DFT results

- Fe2Co5 [C2/m], (100) surface, 4.1 Å film: PBE net magnetic moment μ 2.03 μB per atom
- KTiSe2 [R3m]: LDA net magnetic moment μ 0.19 μB per atom
- Co2AgCu [Cm], (010) slab, thickness t = 6.5 Å: PBEsol net magnetic moment μ 0.88 μB per atom
- HfTiVN3 [Imm2], (010) slab, thickness t = 4.4 Å: PBE (remark: doubtful) net magnetic moment μ 0.14 μB per atom
- YTiSi [P4/nmm], (100) slab, thickness t = 8.1 Å: r²SCAN (remark: doubtful) net magnetic moment μ 0.36 μB per atom
- CrI3 [P3_112], 2D sheet, 2L: PBE+D3(BJ) net magnetic moment μ 0.75 μB per atom
- Zr2Ti2VN5 [Immm], (010) surface, 4.4 Å film: PBE (remark: not the ground state) net magnetic moment μ 0.13 μB per atom
- TiMn2Sn [Ama2], (100) surface, 6.6 Å film: PW91 (remark: doubtful) net magnetic moment μ 0.87 μB per atom